Calculated properties

rev-vdW-DF2 run on CH3C(O)CHC(CH2)O on Co(0001) finished: nearest surface Co distance from adsorbate C = 1.98 Å, nearest surface Co distance from adsorbate O = 1.98 Å, maximum C-C bond length within the adsorbate = 1.50 Å, C–O bond distance in the adsorbate = 1.35 Å